DFT results

GGA-PBEsol gives Ba4MgZnBi4 (space group I222) a m_e* of 0.38 m₀. SG4 predicts that Cs2Tl3Cl5 (space group No. 12) has a m_e* of 0.84 m₀. r²SCAN gives K2Ir2TeSe3 (space group No. 8) (remark: doubtful) a m_e* of 0.34 m₀. r²SCAN predicts that Fr2Sb3 (space group Fmmm) (remark: doubtful) has a m_e* of 0.53 m₀. r²SCAN gives AlGa4N3As2 (space group No. 1) a m_e* of 0.12 m₀. r2SCAN+rVV10 predicts that PdSiS3 (space group No. 12) has a m_e* of 0.54 m₀. r²SCAN predicts that Be2Si2AsP3 (space group No. 6) (remark: doubtful: the gap is so narrow that the bands may be inverted) has a m_e* of 0.35 m₀. rev-vdW-DF2 predicts that a free-standing 2D crystal of Ga6Te2Se3S (space group No. 8) (1 monolayer) has a m_e* of 0.28 m₀. PBEsol+D3(BJ) gives a free-standing 2D crystal of gallium(III) selenide (space group No. 12) (1 monolayer) a m_e* of 0.20 m₀. WC gives MgHgTe2 (space group Pmn21) a m_e* of 0.09 m₀. GGA-PBEsol predicts that K2Al2SeSTe2 (space group No. 5) has a m_e* of 0.26 m₀. TM predicts that CaZnO2 (space group No. 62) has a m_e* of 0.33 m₀. GGA-PBEsol gives Sr-åkermanite (Sr2MgSi2O7) (space group P-421m) a m_e* of 0.44 m₀. r²SCAN predicts that Mg4SiGeO8 (space group No. 156) has a m_e* of 0.43 m₀. HSE gives Cs2CaCl2IBr (space group No. 63) a m_e* of 0.37 m₀. GGA-PBEsol gives ZrMoO4 (space group No. 141) a m_e* of 0.82 m₀. HSE06+D3 gives a sheet of SnSSe (space group C2/m) (1 layer) a m_e* of 0.32 m₀. HSE03 gives gallium vanadate (space group No. 63) a m_e* of 2.85 m₀. r2SCAN+SOC predicts that CsZnInCl6 (space group No. 149) has a m_e* of 0.77 m₀. r²SCAN predicts that Sr8Bi3SbO2 (space group No. 38) has a m_e* of 0.23 m₀. PBEsol+D3(BJ) predicts that Cd3Zn2Se3S2 (space group Cm) has a m_e* of 0.09 m₀. HSEsol gives TiPtO4 (space group No. 109) a m_e* of 0.89 m₀. r2SCAN+D3(BJ)-ATM gives BaMg2P2O8 (space group No. 147) a m_e* of 0.52 m₀. TASK gives K3InF4 (space group No. 160) (remark: doubtful) a m_e* of 1.82 m₀. HSE03+SOC predicts that Y3BiO4Se2 (space group Amm2) has a m_e* of 0.90 m₀. r²SCAN gives Ag2TeS2Se (space group Cmc21) a m_e* of 1.10 m₀. mBJ predicts that Cu4ZnCdSi2S4Se4 (space group No. 1) has a m_e* of 0.25 m₀. r2SCAN+rVV10 gives a free-standing 2D crystal of CrSeI (space group No. 11) (1 monolayer) a m_e* of 0.56 m₀. r²SCAN predicts that MgZn3S2Se2 (space group Pmm2) has a m_e* of 0.18 m₀. GGA-PBEsol gives Li2Ba2ZrS5 (space group C2/m) a m_e* of 0.49 m₀. r²SCAN predicts that CsRbAg6Te2S2 (space group No. 8) has a m_e* of 0.52 m₀. r²SCAN predicts that CsCuCdSe2 (space group No. 67) has a m_e* of 0.29 m₀.